When the complex formed by interstitial carbon and the ruthenium vacancy in RuSi (space group Pm-3m) is calculated with r2SCAN + defect scattering theory (remark: not checked against measurements), the dilute-limit defect resistivity per at.% is 27.0 μΩ cm per at.%.

We ran r2SCAN + defect scattering theory on F at a vacancy of Ni near Ni on Al's site in NiAl (space group Pm-3m) (remark: not checked against measurements; another form has nearly the same energy) and found that its dilute-limit defect resistivity per at.% is 14.5 μΩ cm per at.%.

When the rearranged defect that started as N on the Al site in Al4Ca (space group I4/mmm) (initially on the 4d Al site) is calculated with r2SCAN + defect scattering theory (remark: not checked against measurements; a host atom left its site as it relaxed), the direction-averaged residual resistivity per atomic percent in the dilute limit is 45.1 μΩ cm per at.%, the Δρ_0,a/c in the dilute limit is 25.2 μΩ cm per at.% and the residual resistivity increase per at.% of defects along [001], dilute limit is 84.9 μΩ cm per at.%.

When interstitial F next to a vacancy of Cu in CuAl (space group C2/m) (vacancy on the 2a Cu site, cell with β = 125°) is calculated with r2SCAN + defect scattering theory (remark: not checked against measurements), the direction-averaged residual resistivity per atomic percent in the dilute limit is 9.72 μΩ cm per at.%, the Δρ_0,a/c in the dilute limit is 11.2 μΩ cm per at.%, the residual resistivity increase per at.% of defects along [010], dilute limit is 7.91 μΩ cm per at.% and the residual resistivity increase per at.% of defects along [001], dilute limit is 9.35 μΩ cm per at.%.

We ran RPBE + defect scattering theory on a single additional Ag atom in CoSi2 (space group Fm-3m) (occupying a Co site after displacing its Co atom) (remark: not checked against measurements; less reliable, as a host atom has left its site) and found that its dilute-limit defect resistivity per at.% is 16.3 μΩ cm per at.%.

When interstitial N next to a vacancy of Si in NiSi2 (space group Fm-3m) (in a hole beside the vacant site) is calculated with PBEsol + defect scattering theory (remark: not checked against measurements; the real crystal may never be dilute in its defects), the dilute-limit defect resistivity per at.% is 33.0 μΩ cm per at.%.